Simulation summary

We ran r2SCAN, from the optical spectrum on Hf₁₁C₈Cl₆ (P3m1) and found that its Drude plasma frequency is 2.71 eV.
We ran DFT (PBEsol) on Sc₂NiIn (Fm-3m) and found that its G-modulus is 28 GPa and its Young's modulus of elasticity is 77 GPa.
We ran r2SCAN meta-GGA on Ca₂MgZn₄ON₄ (P2₁/m) and found that its bulk modulus B0 is 132 GPa.
When Ca₂Ir₂O₇ (Fd-3m) is calculated with r2SCAN meta-GGA, the ρ is 7.24 g/cc, the energy above the convex hull of competing phases is -13 meV atom⁻¹, the E_coh is 5.28 eV atom⁻¹ and the DOS at EF is 0.44 per eV per atom.
When Cs3Au7 (Cmmm) is calculated with r2SCAN meta-GGA, the ωp,mid/ωp,max (principal values) is 0.58, the solar absorptivity of a planar surface is 59 %, the −ε1/ε2 at 1550 nm is 0.36, the reflectivity at 1550 nm is 60 % and the variation of reflectance R with polarisation at 1550 nm is 52 points.
We ran r2SCAN+rVV10 on Cs₄CdTe₃ (P2₁3) and found that its bulk modulus B0 is 15 GPa.
We ran r2SCAN meta-GGA on ScGaO₃ (R3c) and found that its net magnetization is 0.00 μB per atom.
We ran r2SCAN, from the optical spectrum on Ca₁₁Bi₂O₁₁ (I4/mmm) and found that its Drude plasma frequency is 4.20 eV.
When the (01-1) surface of BaSr₃W₄O₄N₈ (P1) is calculated with r2SCAN meta-GGA (remark: may be polar), the E_surf is 2.04 J m⁻².
We ran HSE06+D3 on CrVO₂(OH)₂ (C2/m) (temperature: 300) (remark: without scattering by spins) and found that its largest eigenvalue of the κl tensor at room temperature (HSE06 + BTE) is 86.64 W/(m K), its isotopically pure mean κL at room temperature (HSE06, BTE) is 67.59 W/(m K), its HSE06 lattice thermal conductivity in the a direction at room temperature from the phonon BTE is 35.66 W/(m K), its HSE06-BTE κl ∥ b at room temperature is 86.64 W/(m K) and its HSE06 κph(300 K) along the crystallographic c axis from the Peierls–Boltzmann equation is 79.28 W/(m K).
We ran r2SCAN meta-GGA on the (0001) surface of PbNiMn₂O₆ (R-3) and found that its valence band maximum below the vacuum level is 4.39 eV.
When BaCuO2 (Cmcm) is calculated with r2SCAN+U, the G-modulus is 36 GPa and the Young's modulus of elasticity is 95 GPa.